Computed values

Pb2Sn2MgSe5 (space group Cm, No. 8); HSE06; mean distance from Pb to its 6 nearest neighbours: 3.075 Å; mean distance from Sn to its 6 nearest neighbours: 3.035 Å
BaPb5HfO8 (space group Immm); HSE06; mean distance from Pb to its 6 nearest neighbours: 2.606 Å
Pb3Ir4Ge (space group Pmm2, No. 25); r2SCAN; mean distance from Pb to its 6 nearest neighbours: 2.769 Å
Pb2SnFe2V (space group Amm2, No. 38); r2SCAN; mean distance from Pb to its 6 nearest neighbours: 2.797 Å
Ca2PbSrBa4Se6S2 (space group P1, No. 1); HSE06; mean distance from Pb to its 6 nearest neighbours: 3.105 Å